DFT results

* trigonal TlBiF₆ (space group P3̄1c): DFT-r2SCAN band gap Eg neglecting spin-orbit coupling (r2SCAN) 2.99 eV
* tetragonal AcAgHg₂F₈ (space group I4̄m2): DFT-r2SCAN band gap Eg neglecting spin-orbit coupling (r2SCAN) 1.01 eV
* tetragonal SrYbI₂F₂ (space group P4mm): DFT-r2SCAN band gap Eg neglecting spin-orbit coupling (r2SCAN) 1.00 eV
* melilite-type Y₂Be₂GeO₇: DFT-r2SCAN band gap Eg neglecting spin-orbit coupling (r2SCAN) 5.39 eV